DFT results

## HfTiNbSn intermetallic (P4mm)
PET-OMAD-S (machine-learned potential) results
VRH shear modulus G: 38.86 GPa
Young's modulus (Voigt–Reuss–Hill average): 105.0 GPa
elastic modulus C11: 140.2 GPa
elastic modulus C12: 120.5 GPa
elastic modulus C13: 85.75 GPa
elastic modulus C33: 193.3 GPa

## Ti2PtSiGe (Immm)
PET-OMat-S (machine-learned potential) results
VRH shear modulus G: 78.56 GPa
Young's modulus (Voigt–Reuss–Hill average): 200.9 GPa
maximum phonon frequency at Γ (simulation cell): 465.4 1/cm
energy relative to the Pmc21 ordering: -5.175 meV/atom
Poisson's ratio (Voigt–Reuss–Hill average): 0.279
v_L (polycrystal): 5.517 km s⁻¹

## Ti5Nb4Ir intermetallic (P4/mmm), same cell size and shape as Ti5Mo4Ir
PET-OMAD-S (machine-learned potential) results
VRH shear modulus G: 20.88 GPa
Young's modulus (Voigt–Reuss–Hill average): 60.29 GPa
elastic modulus C11: 203.7 GPa
elastic modulus C12: 189.4 GPa
elastic modulus C13: 150.7 GPa
elastic modulus C33: 222.2 GPa

## Mn2Au4Ag3 intermetallic (C2/m)
PET-OMat-S (machine-learned potential) results
VRH shear modulus G: 28.41 GPa
Young's modulus (Voigt–Reuss–Hill average): 78.25 GPa
Poisson's ratio (Voigt–Reuss–Hill average): 0.377
v_L (polycrystal): 3.315 km s⁻¹
transverse acoustic velocity v_T in polycrystalline form: 1.472 km s⁻¹
θ_D from the mean sound velocity: 191.6 K

## Sc2AlN3 (Cm)
MACE-MPA-0 (machine-learned potential) results
VRH shear modulus G: 63.81 GPa
Young's modulus (Voigt–Reuss–Hill average): 166.5 GPa
Poisson's ratio (Voigt–Reuss–Hill average): 0.304
v_L (polycrystal): 7.992 km s⁻¹
transverse acoustic velocity v_T in polycrystalline form: 4.237 km s⁻¹
θ_D from the mean sound velocity: 609.6 K

## CdHg7S6Se2 (P3m1)
MACE-MPA-0 (machine-learned potential) results
VRH shear modulus G: 14.07 GPa
Young's modulus (Voigt–Reuss–Hill average): 38.28 GPa
elastic modulus C11: 64.88 GPa
elastic modulus C12: 39.18 GPa
elastic modulus C13: 31.05 GPa
elastic modulus C33: 78.68 GPa

## NaCd2InS4 (I-42m), on the lattice of AgCd2InS4
PET-MAD-S 1.6+D3(BJ) (machine-learned potential) results
VRH shear modulus G: 9.21 GPa
Young's modulus (Voigt–Reuss–Hill average): 26.31 GPa
elastic modulus C11: 67.23 GPa
elastic modulus C12: 58.01 GPa
elastic modulus C13: 57.52 GPa
elastic modulus C33: 65.24 GPa

## In6AlAs2Sb5 (Cm)
SevenNet-0 (machine-learned potential) results
VRH shear modulus G: 13.59 GPa
Young's modulus (Voigt–Reuss–Hill average): 36.65 GPa
Poisson's ratio (Voigt–Reuss–Hill average): 0.349
empirical Vickers hardness estimate: 2.052 GPa
v_L (polycrystal): 3.341 km s⁻¹
transverse acoustic velocity v_T in polycrystalline form: 1.611 km s⁻¹

## CdGa2S2Se2 (P1), on the lattice of MnGa2S2Se2
r²SCAN results
VRH shear modulus G: 23.25 GPa
Young's modulus (Voigt–Reuss–Hill average): 60.06 GPa
Poisson's ratio (Voigt–Reuss–Hill average): 0.292
v_L (polycrystal): 4.067 km s⁻¹
transverse acoustic velocity v_T in polycrystalline form: 2.206 km s⁻¹

## Ca2VRh3 intermetallic (R-3m)
SevenNet-0 (machine-learned potential) results
VRH shear modulus G: 26.62 GPa
Young's modulus (Voigt–Reuss–Hill average): 74.04 GPa
elastic modulus C11: 151.0 GPa
elastic modulus C12: 83.73 GPa
elastic modulus C13: 91.62 GPa
elastic modulus C33: 193.0 GPa

## bismuth aluminum oxide (BiAlO3) (Pcca)
GGA-PBEsol results
VRH shear modulus G: 49.31 GPa
Young's modulus (Voigt–Reuss–Hill average): 126.3 GPa
Poisson's ratio (Voigt–Reuss–Hill average): 0.281
v_L (polycrystal): 4.765 km s⁻¹
transverse acoustic velocity v_T in polycrystalline form: 2.631 km s⁻¹

## lead tin mercury telluride (Pb2SnHgTe4) (Cmmm)
PET-MAD-S 1.6 (machine-learned potential) results
VRH shear modulus G: 15.74 GPa
Young's modulus (Voigt–Reuss–Hill average): 41.63 GPa
Poisson's ratio (Voigt–Reuss–Hill average): 0.322
v_L (polycrystal): 2.770 km s⁻¹
transverse acoustic velocity v_T in polycrystalline form: 1.418 km s⁻¹
θ_D from the mean sound velocity: 147.5 K

## cadmium lanthanum manganese oxide (CdLa2MnO6) (R-3)
MACE-MPA-0+D3(BJ) (machine-learned potential) results
VRH shear modulus G: 22.89 GPa
Young's modulus (Voigt–Reuss–Hill average): 65.15 GPa
elastic modulus C11: 224.5 GPa
elastic modulus C12: 126.7 GPa
elastic modulus C13: 87.98 GPa
elastic modulus C33: 219.8 GPa

## Ag2HgPbS2Te2 (Aem2)
PET-OMat-S (machine-learned potential) results
VRH shear modulus G: 9.52 GPa
Young's modulus (Voigt–Reuss–Hill average): 26.42 GPa
Poisson's ratio (Voigt–Reuss–Hill average): 0.388
v_L (polycrystal): 2.854 km s⁻¹
transverse acoustic velocity v_T in polycrystalline form: 1.222 km s⁻¹
θ_D from the mean sound velocity: 131.3 K

## Sr3Ge2O7 (I4/mmm)
rigid-ion Morse (force field) results
VRH shear modulus G: 72.65 GPa
Young's modulus (Voigt–Reuss–Hill average): 188.1 GPa
maximum phonon frequency at Γ (simulation cell): 881.2 1/cm
Poisson's ratio (Voigt–Reuss–Hill average): 0.294
v_L (polycrystal): 6.542 km s⁻¹
transverse acoustic velocity v_T in polycrystalline form: 3.532 km s⁻¹

## LuSbO4 (I41/amd), on the lattice of LuVO4
PET-MAD-S 1.6+D3(BJ) (machine-learned potential) results
VRH shear modulus G: 55.20 GPa
Young's modulus (Voigt–Reuss–Hill average): 152.7 GPa
elastic modulus C11: 350.1 GPa
elastic modulus C12: 97.44 GPa
elastic modulus C13: 163.8 GPa
elastic modulus C33: 456.0 GPa

## cesium lithium tantalum oxide (CsLi3Ta4O12) (Im-3)
SevenNet-l3i5 (machine-learned potential) results
VRH shear modulus G: 96.80 GPa
Young's modulus (Voigt–Reuss–Hill average): 226.3 GPa
elastic modulus C11: 312.6 GPa
elastic modulus C12: 14.41 GPa
elastic modulus C44: 71.98 GPa
Poisson's ratio (Voigt–Reuss–Hill average): 0.169

## chalcopyrite silver indium telluride
PET-OMat-S (machine-learned potential) results
VRH shear modulus G: 12.33 GPa
Young's modulus (Voigt–Reuss–Hill average): 33.15 GPa
elastic modulus C11: 45.29 GPa
elastic modulus C12: 31.34 GPa
elastic modulus C13: 30.68 GPa
elastic modulus C33: 44.36 GPa

## TiIr2Ga (I4/mmm)
PET-OMat-S (machine-learned potential) results
VRH shear modulus G: 87.40 GPa
Young's modulus (Voigt–Reuss–Hill average): 232.2 GPa
elastic modulus C11: 307.8 GPa
elastic modulus C12: 185.9 GPa
elastic modulus C13: 188.7 GPa
elastic modulus C33: 290.3 GPa

## Ti5Mo4Al intermetallic (P4/mmm)
PET-OMAD-S (machine-learned potential) results
VRH shear modulus G: 27.46 GPa
Young's modulus (Voigt–Reuss–Hill average): 77.56 GPa
elastic modulus C11: 202.9 GPa
elastic modulus C12: 127.4 GPa
elastic modulus C13: 114.1 GPa
elastic modulus C33: 208.4 GPa

## lanthanum platinum phosphide (LaPt2P) (Cmmm)
MACE-MPA-0 (machine-learned potential) results
VRH shear modulus G: 36.13 GPa
Young's modulus (Voigt–Reuss–Hill average): 99.14 GPa
Poisson's ratio (Voigt–Reuss–Hill average): 0.372
v_L (polycrystal): 3.866 km s⁻¹
transverse acoustic velocity v_T in polycrystalline form: 1.746 km s⁻¹
θ_D from the mean sound velocity: 217.3 K

## C16H4F6P2O2 (P-1)
rVV10 results
VRH shear modulus G: 6.25 GPa
Young's modulus (Voigt–Reuss–Hill average): 16.64 GPa
Poisson's ratio (Voigt–Reuss–Hill average): 0.331

## Ta6W5Ru intermetallic (Immm)
MACE-MPA-0 (machine-learned potential) results
VRH shear modulus G: 114.5 GPa
Young's modulus (Voigt–Reuss–Hill average): 305.6 GPa
Poisson's ratio (Voigt–Reuss–Hill average): 0.335
v_L (polycrystal): 5.174 km s⁻¹
transverse acoustic velocity v_T in polycrystalline form: 2.577 km s⁻¹
θ_D from the mean sound velocity: 335.4 K

## chromium vanadium molybdenum nitride (CrV2MoN4) (P3m1), ordered, space group P3m1, 4% unlike pairs
SevenNet-l3i5 (machine-learned potential) results
VRH shear modulus G: 128.7 GPa
Young's modulus (Voigt–Reuss–Hill average): 337.1 GPa
elastic modulus C11: 429.3 GPa
elastic modulus C12: 184.9 GPa
elastic modulus C13: 182.2 GPa
elastic modulus C33: 783.5 GPa